- Rh(acac)(cod) adsorbed on Rh(111) precovered with 15.9 Zn per nm², 1.57 nm² cell, acac: acetylacetonate, cod: 1,5-cyclooctadiene: rev-vdW-DF2 r_max(C–C), adsorbate-internal bonds 1.54 Å, Rh–O bond length in the adsorbate 2.05 Å, C–O bond length in the adsorbate 1.28 Å, longest Rh–C bond in the adsorbed species 2.13 Å
- Cu(hfac)(cod) adsorbed on Al/Cu-terminated θ-CuAl2(101), cod: 1,5-cyclooctadiene, hfac: hexafluoroacetylacetonate: rev-vdW-DF2 r_max(C–C), adsorbate-internal bonds 1.55 Å, Cu–O bond length in the adsorbate 2.21 Å, longest O–C bond in the adsorbed species 1.44 Å, longest C–F bond in the adsorbed species 1.41 Å
- Si-terminated Mo5Si3(110) slab with adsorbed cyclo[CH(SiI)CHCHCHCH]: rev-vdW-DF2 (remark: a bond is so stretched that an adsorbate may be little more than its pieces) r_max(C–C), adsorbate-internal bonds 1.57 Å